Simulation summary

| crystal | space group | functional | formation energy [eV/atom] |
|---|---|---|---|
| PbGa5P4 | R3m | LDA | -0.24 |